Ru(0001), with a full layer of H in fcc hollows, surface Ru atom (bonded to 3 H and 9 Ru, and to Al of the adsorbate; 0.1 Å above the adsorbate-free surface's top heavy atom) beside intact adsorbed AlCl3, coverage 0.99 per nm² by r²SCAN ΔSCF on r²SCAN+rVV10 geometries (remark: its lab check passed, but had no case like this) -> Ru 3d5/2 core-level binding energy relative to E_F (calibrated against one experimental peak) 279.77 eV, Ru 3d5/2 CLS relative to the substrate component -0.22 eV, initial-state contribution to the substrate-referenced ruthenium 3d5/2 binding-energy shift -0.27 eV, relaxation contribution to the Ru 3d5/2 chemical shift with respect to the substrate peak 0.05 eV